{"formula": "CsO", "sg": "Fm-3m", "case": "at 1 GPa", "xc": "PBE+D3(BJ)", "remark": "doubtful: it includes the strain energy of another functional's geometry", "relative enthalpy ΔH vs. the Immm polymorph [meV atom⁻¹]": 516.9}